Calculated properties

Calculations on the gas-phase dissociative electron attachment e⁻ + BCpMe2 → BMe2⁻ + Cp with CCSD(T)//ωB97X-D3(BJ) (remark: not checked against measurements) yield a thermochemical threshold energy at 0 K of 3.54 eV.
Calculations on the gas-phase ion-pair formation e⁻ + BCl2(StBu) → BCl(StBu)⁺ + Cl⁻ + e⁻ with CCSD(T)//ωB97X-D3(BJ) (remark: not checked against measurements) yield a thermochemical threshold energy at 0 K of 7.88 eV.
Calculations on the gas-phase ion-pair formation e⁻ + HfCpBr2 → HfCpBr⁺ + Br⁻ + e⁻ with CCSD(T)//ωB97X-D3(BJ) (remark: not checked against measurements) yield a thermochemical threshold energy at 0 K of 7.82 eV.
Calculations on the gas-phase dissociative electron attachment e⁻ + CuH(vtms) → Cu(vtms)⁻ (as loosely held pieces) + H (vtms: vinyltrimethylsilane) with CCSD(T)//ωB97X-D3(BJ) (remark: not checked against measurements) yield a thermochemical threshold energy at 0 K of 2.58 eV.
With CCSD(T)//ωB97X-D3(BJ), we obtain for the gas-phase dissociative electron attachment e⁻ + Ni(MeCp)(OH) → Ni(MeCp)⁻ + OH (remark: not checked against measurements; a ground state's spin is unsure) a thermochemical threshold energy at 0 K of 3.43 eV.
Calculations on the gas-phase ion-pair formation e⁻ + InCl2(hfac) → InCl2⁺ + hfac⁻ + e⁻ (hfac: hexafluoroacetylacetonato) with B2GP-PLYP-D3(BJ)//ωB97X-D3(BJ) (remark: not checked against measurements) yield a thermochemical threshold energy at 0 K of 7.92 eV.
With CCSD(T)//ωB97X-D3(BJ), we obtain for the gas-phase dissociative electron attachment e⁻ + Hdmamp → dmamp⁻ + H (parent molecule: 1-dimethylamino-2-methyl-2-propanol, dmamp: 1-dimethylamino-2-methyl-2-propoxyl radical) (remark: not checked against measurements) a thermochemical threshold energy at 0 K of 2.49 eV.
With B2GP-PLYP-D3(BJ)//ωB97X-D3(BJ), we obtain for the gas-phase dissociative ionization e⁻ + Mn(OH)(acac) → Mn(acac)⁺ + OH + 2 e⁻ (acac: acetylacetonato) (remark: not checked against measurements) a thermochemical threshold energy at 0 K of 10.56 eV.
Calculations on the gas-phase dissociative ionization e⁻ + P(NH2)(NHtBu)2 → P(NHtBu)2 + NH2⁺ + 2 e⁻ with ωB97M-V//ωB97X-D3(BJ) (remark: not checked against measurements) yield a thermochemical threshold energy at 0 K of 14.58 eV.
With CCSD(T)//ωB97X-D3(BJ), we obtain for the gas-phase dissociative electron attachment e⁻ + BMe2(OSiMe3) → BMe(OSiMe3)⁻ (rearranged) + CH3 (remark: not checked against measurements) a thermochemical threshold energy at 0 K of 3.02 eV.
Calculations on the gas-phase dissociative electron attachment e⁻ + Cr(CO)5(CNMe) → Cr(CO)5 + CNMe⁻ (as loosely held pieces) (CNMe: methyl isocyanide) with ωB97M-V//ωB97X-D3(BJ) (remark: not checked against measurements) yield a thermochemical threshold energy at 0 K of 2.03 eV.
Calculations on the gas-phase ion-pair formation e⁻ + SbMe2(OSiMe3) → SbMe(OSiMe3)⁺ + CH3⁻ + e⁻ with ωB97M-V//ωB97X-D3(BJ) (remark: not checked against measurements) yield a thermochemical threshold energy at 0 K of 9.54 eV.
With CCSD(T)//ωB97X-D3(BJ), we obtain for the gas-phase dissociative electron attachment e⁻ + SeMe(NHtBu) → Se(NHtBu) + CH3⁻ (remark: not checked against measurements) a thermochemical threshold energy at 0 K of 2.24 eV.
With ωB97M-V//ωB97X-D3(BJ), we obtain for the gas-phase dissociative ionization e⁻ + NbCl5(C2H4) → NbCl5 + C2H4⁺ + 2 e⁻ (remark: not checked against measurements) a thermochemical threshold energy at 0 K of 10.49 eV.
Calculations on the gas-phase dissociative ionization e⁻ + PdCl2(tmeda) → PdCl2 + tmeda⁺ + 2 e⁻ (tmeda: tetramethylethylenediamine) with r²SCAN-D4//ωB97X-D3(BJ) (remark: not checked against measurements) yield a thermochemical threshold energy at 0 K of 9.74 eV.
With CCSD(T)//ωB97X-D3(BJ), we obtain for the gas-phase dissociative electron attachment e⁻ + MgCp(SiH3) → MgCp⁻ + SiH3 (remark: not checked against measurements) a thermochemical threshold energy at 0 K of 1.70 eV.
With CCSD(T)//ωB97X-D3(BJ), we obtain for the gas-phase dissociative electron attachment e⁻ + CrCp(OH) → CrCp + OH⁻ (remark: not checked against measurements) a thermochemical threshold energy at 0 K of 2.92 eV.
With B2GP-PLYP-D3(BJ)//ωB97X-D3(BJ), we obtain for the gas-phase dissociative ionization e⁻ + CoCp(C2Me2)(CO) → Co(C2Me2)(CO) + Cp⁺ + 2 e⁻ (C2Me2: 2-butyne) (remark: not checked against measurements; the double hybrid and the other functionals disagree; spin-contaminated; an electronic state is unsure) a thermochemical threshold energy at 0 K of 12.95 eV.
Calculations on the gas-phase dissociative electron attachment e⁻ + HfCp(OH)2 → HfCp(OH)⁻ + OH with CCSD(T)//ωB97X-D3(BJ) (remark: not checked against measurements) yield a thermochemical threshold energy at 0 K of 5.14 eV.
With ωB97M-V//ωB97X-D3(BJ), we obtain for the gas-phase dissociative ionization e⁻ + SiEt(NMe2)3 → SiEt(NMe2)2 + NMe2⁺ (rearranged) + 2 e⁻ (remark: not checked against measurements) a thermochemical threshold energy at 0 K of 10.00 eV.
With PBE0-D3(BJ)//ωB97X-D3(BJ), we obtain for the gas-phase dissociative ionization e⁻ + PdH(hfac) → PdH⁺ + hfac + 2 e⁻ (hfac: hexafluoroacetylacetonato) (remark: not checked against measurements) a thermochemical threshold energy at 0 K of 11.50 eV.
Calculations on the gas-phase ion-pair formation e⁻ + Cu(nacnac)(NCMe) → Cu(NCMe)⁻ (as loosely held pieces) + nacnac⁺ (rearranged) + e⁻ (NCMe: acetonitrile, nacnac: N,N'-dimethyl-2,4-pentanediiminato) with ωB97M-V//ωB97X-D3(BJ) (remark: not checked against measurements) yield a thermochemical threshold energy at 0 K of 7.18 eV.
Calculations on the gas-phase dissociative electron attachment e⁻ + YCl2(NEt2) → YCl(NEt2)⁻ (rearranged) + Cl with r²SCAN-D4//ωB97X-D3(BJ) (remark: not checked against measurements) yield a thermochemical threshold energy at 0 K of 4.59 eV.
With PBE0-D3(BJ)//ωB97X-D3(BJ), we obtain for the gas-phase dissociative electron attachment e⁻ + MgCl(NEtMe) → MgCl⁻ + NEtMe (remark: not checked against measurements) a thermochemical threshold energy at 0 K of 1.22 eV.